Calculated properties

MgO, pair made of the H interstitial and a B dopant on a Mg site, charge 0, C3v symmetry, local vibrational mode: the highest of 4, mainly a stretch of B-H by r2SCAN => Δω_harm (H→D at the defect) -807.8 cm-1, ratio of harmonic wavenumbers before and after replacing the H atom in the defect with deuterium 1.360, isotopic shift Δν in the harmonic approximation (¹⁰B relative to ¹¹B at the B atom of the defect) 11.5 cm-1
rearranged form of bare β-Ga2O3(010), recoil ejection of O from the surface, kick along the outward normal to the O atom, which has 2 O-Ga bonds to the surface and is outermost, 1.37 nm² cell at 0 K by HSE06 on r2SCAN geometries (remark: not checked against measurements) => frozen-geometry removal energy E_rem of neutral O 6.22 eV
silicon substituting for aluminum at the 180-degree domain wall on (21-30) in wurtzite AlN, an IDB* with a kink every 2½ cells, whose step moves those kinks, charge +1, one defect per 82 Å² of wall by PBEsol on r2SCAN+rVV10 geometries (remark: not checked against measurements; uncorrected for its images' field, which can attract the wall) => barrier to the wall stepping through the defect in the more favorable direction 1.479 eV, ΔE‡ of the domain-wall step through the defect, harder direction 1.479 eV, overall energy barrier for the domain wall to pass the defect, easier direction 1.479 eV, overall migration barrier of the domain wall past the defect in the harder direction 1.544 eV
5-layer stack of WSe2 in AbA BcB CaC AcA BaB stacking, sites lettered from the bottom, anions in capitals by optB86b-vdW (remark: not checked against measurements) => avg. ESP at layer 2 atoms minus avg. ESP at layer 1 atoms (bottom-up numbering) -41.1 mV, avg. ESP at layer 3 atoms minus avg. ESP at layer 2 atoms (bottom-up numbering) -50.0 mV, avg. ESP at layer 4 atoms minus avg. ESP at layer 3 atoms (bottom-up numbering) -0.1 mV, avg. ESP at layer 5 atoms minus avg. ESP at layer 4 atoms (bottom-up numbering) 40.3 mV
amorphous SiO2 with 4.1 OH per nm², tetrakis(dimethylamido)hafnium adsorbed on a full inhibitor layer of trimethoxy(propyl)silane (bound by Si(nPr)(OMe)3 + H* → SiC5H13O2* + CH4O; 2.8 per nm²), 1.45 nm² cell by r2SCAN+rVV10 (remark: not checked against measurements; one patch of a glass that a learned potential made; the slab has a lower form) => molecular ΔE_ads (negative for binding) -0.68 eV
rutile TiO2, Gd dopant on a Ti site, with the pure elements as reservoirs by rev-vdW-DF2 with HSE06 band edges (remark: the guest's 4f shell is frozen; not checked against measurements) => defect formation energy with EF halfway between the VBM and CBM 1.31 eV, favoured charge state with the Fermi energy at the middle of the band gap -1 e
clean (111) surface of copper, reaction [C2H5S]* + Ru(tmm)(CO)3 → [C2H5S]Ru(tmm)(CO)2* + CO (Ru(tmm)(CO)3 = tricarbonyl(trimethylenemethane)ruthenium) at a full inhibitor layer of ethanethiol (bound by EtSH → C2H5S* + ½ H2; 6.1 per nm²), 1.48 nm² cell, gas at 10 Pa by transition-state theory on rev-vdW-DF2//r2SCAN+rVV10 (remark: not checked against measurements; an upper limit; from a constrained structure, not a true saddle; other bonds change too; the true top may be higher; with estimated vibrations) => Arrhenius activation energy of the reaction from the adsorbed state at 250 °C 2.47 eV, log10 of the rate constant from the adsorbed state in s⁻¹ at 250 °C -10.2, log10 of the reaction probability at 250 °C -26.4
amorphous InGaZnO4 generated with a cooling rate of 270 K/ps, Ga atom (neighbours O at 1.83, 1.87, 1.89 and 1.91 Å; nearest metal In at 2.79 Å; 3.52 Å from the defect) at interstitial H (charge +1; as a hydroxyl; nearest metals In at 2.7 Å, Zn at 2.8 Å, In at 2.8 Å, In at 3.1 Å and In at 3.1 Å) by r2SCAN ΔSCF (remark: not checked against measurements; a learned potential made the glass; includes a lasting rearrangement of the glass; without the cell's charged background, about 0.2 eV higher per unit of positive charge) => EB(Ga 2p) − ⟨EB(Ga 2p, defect-free film)⟩ 0.60 eV
the reaction MoF6(g) + 6 Al(CH3)3(g) → Mo(s) + 6 Al(CH3)2F(g) + 3 C2H6(g) by rev-vdW-DF2 (remark: this method missed its lab check, putting depositions too far uphill) => ZPE-uncorrected reaction energy (electronic energies only) -9.05 eV, Gibbs reaction energy at 200 °C, all gases at 1 bar each -9.84 eV, Gibbs reaction energy at 300 °C, all gases at 1 bar each -10.05 eV, Gibbs reaction energy at 400 °C, all gases at 1 bar each -10.25 eV
TiH(NH)F(a) → TiHF(a) + NH(a), TiN(100), N/Ti termination by RPBE//rev-vdW-DF2 (remark: this method puts whole depositions too far uphill) => ΔrE for separately adsorbed species 2.01 eV
SiH4 on bare, buckled-dimer Si0.5Ge0.5(100) with p(2×2) periodicity, coverage 0.82 per nm², intact by RPA@PBEsol//r2SCAN+rVV10 (remark: not checked against measurements; one random arrangement of the alloy) => E_ads (negative for stable adsorption) -0.28 eV
AlMe2(OiPr) adsorbed on Si(100)-(2×1), with one F on each dimer atom, coverage 0.85 per nm², intact by r2SCAN+rVV10 (remark: at best metastable, as a reacted form is lower in r2SCAN+rVV10) => distortion energy of the surface on adsorption 2.19 eV, deformation energy of the adsorbate 1.19 eV, interaction energy of the strained adsorbate and surface in the distortion/interaction analysis -4.66 eV, nonlocal dispersion component of E_ads -0.53 eV
near-interfacial oxygen vacancy in the HfO2/Si(001) system, 4.2 Å into the amorphous HfO2 from interface 2, the lower (001) face of Si against HfO2, at a site bonded to 3 Hf by HSE06 (remark: one site in one model; one charge is only metastable; the defect moves or rebonds away from this site; not converged with the cell's size; a lower structure may be missing; this method missed its lab check) => +2/0 CTL referenced to the VBM of amorphous HfO2 4.32 eV, EC − Et (+2/0, a-HfO2) 1.23 eV
reaction iPr-amd* → CH3CH(CH3)NC(CH3)NC(CH3)CH3* + H* on Al/Ni-terminated NiAl(110), iPr-amd: N,N'-diisopropylacetamidinate by r2SCAN+rVV10//rev-vdW-DF2 (remark: the same calculation in rev-vdW-DF2 missed its lab check) => Ea from the adsorbed reactant 1.16 eV
α-GeSe, Na dopant on a Ge site, in the growth that favours it most, with chemical potentials relative to the elements of -2.1 eV for Na and 0 eV for Ge by r2SCAN+rVV10 with HSE06 band edges + a hydrogenic model with r2SCAN's band mass (remark: not checked against measurements) => E_f(q = 0, EF = E_VBM) 0.97 eV
gas-phase reaction AlF2I → AlFI + F by rev-vdW-DF2//PBE0-D3(BJ) (remark: not checked against measurements) => heat of reaction, ΔH, at 298 K 633.2 kJ/mol
gas-phase reaction Ge(NMe2)2(OH)2 → Ge(NMe2)2(OH) + OH by PBE0-D3(BJ) (remark: not checked against measurements) => bond dissociation enthalpy at 298 K 412.5 kJ/mol, ΔS_rxn at 298 K and 1 bar 161 J/(mol K)
clean (111) facet of Cu2O, etch step HCl(g) → Cl (on 1 Cu) + H (on 1 O) (HCl splitting its H-Cl bond, starting over Cu and O), 1.24 nm² cell by HSE06-D3(BJ)//r2SCAN+rVV10 (remark: the surface is metastable, as it has a lower form) => computed E_gap (thin slab, incl. surface states, before reaction) 2.05 eV, pre-reaction highest occupied energy level of the slab with respect to vacuum -5.84 eV, energy of the lowest unoccupied state of the initial slab, referenced to vacuum -3.79 eV, computed electronic gap of the thin slab model with surface-bound products, counting surface states 1.93 eV
Pd(110) substrate with a pseudomorphic Pt coating by PBEsol (remark: the same calculation in r2SCAN+rVV10 missed its lab check on wetting) => film growth energy per atom for ML 1 with unstrained bulk metal as the reference (negative sign = wetting) 0.20 eV, ΔEf (ML 2) per atom vs. unstrained bulk metal -0.08 eV, ΔEf (ML 3) per atom vs. unstrained bulk metal 0.00 eV, formation energy of the first monolayer per unit area, from the bulk metal and the bare substrate 0.31 J m-2, first-monolayer subsurface energy relative to the surface overlayer, per atom (negative if burial is favoured) -0.32 eV
gaseous TaCl(NH2), name: amidochlorotantalum by r2SCAN-D4//ωB97X-D3(BJ) (remark: not checked against measurements; a ground state's spin is unsure) => vertical ionization energy 7.25 eV, adiabatic ionisation energy 7.02 eV, vertical electron affinity 0.56 eV, adiabatic electron affinity Eea 0.64 eV, VDE of the anion 0.87 eV
cluster of 5 Ag atoms on Pt(111), lowest form found, unreacted with the surface by PBEsol (remark: the same calculation in r2SCAN+rVV10 missed its lab check) => cluster binding energy per atom vs. separated adatoms on the surface (positive = bound) 0.18 eV, reaction energy for cluster(N) → cluster(N−1) + isolated adatom, all adsorbed 0.29 eV, ΔE per atom relative to bulk metal 0.02 eV, average energy per atom needed to remove all atoms of the cluster from the surface to vacuum as free atoms 3.07 eV, reaction energy for dissociation into adsorbed fragments of 3 and 2 atoms 0.45 eV
amorphous Si3N4 with 4.3 NH2 and 4.3 NH per nm², reaction [C5HF6O2]* + MoCl5 → Cl* + [C5HF6O2]MoCl4 at a full inhibitor layer of hexafluoroacetylacetone (enol) (bound by Hhfac + NH2* → C5HO2F6* + NH3; 1.7 per nm²), less one molecule per cell,, 1.16 nm² cell by r2SCAN+rVV10 (remark: not checked against measurements; a higher saddle may lie on the way; its edge-sharing tetrahedra may be unusually reactive; one patch of a glass that a learned potential made; other bonds change too; the slab has a lower form) => apparent activation energy relative to the separated reactants 0.73 eV, transition-state energy relative to the adsorbed state 1.98 eV
perovskite SrTiO3 supercell of 8 formula units with 1 Sr replaced by Ti and another 1 Sr removed, lowest arrangement found, stress-free, space group P1, pseudocubic axes a ≤ b ≤ c, single domain at 0 K and fixed strain by PBEsol (remark: the same calculation in r2SCAN+rVV10 missed its lab check; functionals give different space groups; the cell is polar, so this may be a frozen ferroelectric's response; omits the quantum motion that keeps real SrTiO3 non-polar) => average static dielectric constant 60.9, static dielectric constant along a 101, static dielectric tensor component εbb 56.2, static permittivity parallel to the c axis 25.4
amorphous In-Ga-Zn-O (In:Ga:Zn = 3:1:2), O atom (bonded to 2 In and 1 Zn at 1.91 to 2.06 Å), defect-free, quenched sample 6 by HSE06 on r2SCAN geometries (remark: such values missed their lab check; a learned potential made the glass) => ¹⁷O quadrupole coupling constant (C_Q) 5.47 MHz